Simulation summary

Within DFT (r2SCAN), the La-Al compound La$_3$Al (space group Pm$\bar{3}$m) (remark: doubtful) is found to have a mean Fermi speed of 3.299 10⁵ m/s.

the Rh-Sn compound Rh$_3$Sn (space group Pm$\bar{3}$m) was studied in hybrid DFT (HSE06) (remark: doubtful: it includes the strain energy of another functional's geometry), where its total energy with respect to the P63/mmc structure equals 14.31 meV atom⁻¹.

Within PET-MAD-S 1.6 (machine-learned potential), TaP$_4$ (tantalum phosphide) (space group C2/c) is found to have a formation energy of -0.41 eV per atom.

BaCd$_2$P$_2$ (barium cadmium phosphide) (space group P$\bar{3}$m1) was studied in DFT-PBEsol, where its cell volume per atom equals 24.8 A^3/atom.

Within B1WC, Zn$_3$BiClI$_2$ (space group Pm) is found to have a theoretical energy band gap of 0.92 eV.

the Ta-W-Ti compound Ta$_3$W$_4$Ti (space group Pmm2) was studied in EAM (force field), where its cell volume per atom equals 17.4 A^3/atom.

the Sc-Ti-Mn compound ScTiMn$_4$ (space group F$\bar{4}$3m) was studied in LDA (VWN) (remark: doubtful), where its total magnetic moment per atom equals 0.55 μ_B/atom.

Within PET-OMAD-S+D3(BJ) (machine-learned potential), HgSb$_2$Se$_2$Cl$_2$ (space group C2/m) is found to have a shear modulus (VRH average) of 11.00 GPa, an E$_{VRH}$ of 29.56 GPa, a Poisson's ratio (Voigt–Reuss–Hill average) of 0.343, an isotropic aggregate V$_P$ of 2.700 km/s, a transverse wave speed c$_T$ in a polycrystalline solid of 1.319 km/s and a Θ$_D$ (elastic) of 150.4 K.

Within DFT (r2SCAN), CuHg$_2$AlSe$_4$ (copper mercury aluminum selenide) (space group I$\bar{4}$) (at the lattice parameters of CuHg$_2$AlS$_4$) is found to have a mean nearest-neighbour distance of 2.355 angstrom and a ⟨d⟩ from the Se site to its 4 NNs of 2.427 angstrom.

Li$_2$PbGeS$_3$Se (space group Cm) (under biaxial strain of +2% in the (010) plane) was studied in DFT (r2SCAN), where its a-axis lattice constant equals 8.171 angstrom, its b-axis lattice constant equals 9.125 angstrom, its cell length c equals 6.260 angstrom, its density equals 4.347 g/cm3, its mean nearest-neighbour distance equals 2.377 angstrom and its min. Li–1NN distance equals 2.437 angstrom.

Ca2ZnAsSb (space group Cmc21) was studied in SevenNet-0 (machine-learned potential) (remark: without LO-TO splitting), where its highest phonon wavenumber at q = 0 (without LO–TO splitting) equals 192 cm-1.

the Ag-Cu-Al compound AgCuAl$_4$ (space group P4/mcc) was studied in hybrid DFT (HSE06), where its theoretical energy band gap equals 0.00 eV.

Within DFT (LDA), ordered PtSi$_{0.5}$Ge$_{1.5}$ (space group P3m1) is found to have a cell volume per atom of 20.8 A^3/atom.

Sr$_3$CuAg$_2$As$_3$ (strontium copper silver arsenide) (space group R32) (under biaxial strain of -2% in the (10$\bar{1}$0) plane) was studied in DFT (r2SCAN), where its cell length c equals 12.84 angstrom, its density equals 5.981 g/cm3, its mean nearest-neighbour distance equals 2.713 angstrom, its min. As–1NN distance equals 2.381 angstrom, its longest As–neighbour distance in the first coordination sphere equals 2.604 angstrom and its lattice strain Δd/d$_0$ of the (10$\bar{1}$0) planes equals 1.049 %.

Within hybrid DFT (HSE06), SrLiSb (strontium lithium antimonide) (space group P$\bar{6}$m2) (at the lattice parameters of SrLiBi) is found to have a minimum optical phonon frequency ω$_{min}$ at the Γ point (imaginary modes negative) of 76.87 cm-1.

CsLiCdS$_2$ (cesium lithium cadmium sulfide) (space group P3m1) was studied in DFT (LDA), where its formation energy equals -1.13 eV per atom.